CaSO [Imm2]
functional: RPA@r2SCAN
remark: doubtful: the cell and its end members may not have kept one structure
mixing enthalpy with respect to Immm CaO2 and Immm CaS2: -64.70 meV atom⁻¹

HfNbNiGe2 [C2/m], Ti substituting for Hf, 1 in 6
functional: DFT-PBEsol
density of states within about 0.4 eV of the Fermi energy: 0.517 states/eV per atom